Calculated properties

compound	symmetry	method	mass density [g/cm³]	energy relative to competing phases [meV per atom]	energy of cohesion [eV/atom]
Ga2Al3SI9	No. 2	r2SCAN meta-GGA	3.85	35	2.75